## trigonal Zr3NbGa2C2 (P3m1), neutral vacancy on the C sublattice (next to 6 Zr), periodic cell with 32 atoms
r²SCAN results
mean outward NN displacement Δr around the defect: 0.060 angstrom
largest displacement magnitude among host-lattice atoms: 0.118 angstrom

## triclinic In5SnSb3Te (P1), neutral vacancy on the In sublattice (site 3 of 5), periodic cell with 30 atoms
PBEsol results
mean outward NN displacement Δr around the defect: -0.582 angstrom
largest displacement magnitude among host-lattice atoms: 0.791 angstrom

## SnZnGe2O6 (R3), neutral Zn vacancy, 40-atom cell
r²SCAN results
mean outward NN displacement Δr around the defect: 0.141 angstrom
largest displacement magnitude among host-lattice atoms: 0.390 angstrom

## monoclinic SrMg2Zn9 (C2/m), neutral Zn-on-Mg antisite defect, periodic cell with 36 atoms
r²SCAN results
mean outward NN displacement Δr around the defect: -0.013 angstrom
largest displacement magnitude among host-lattice atoms: 0.054 angstrom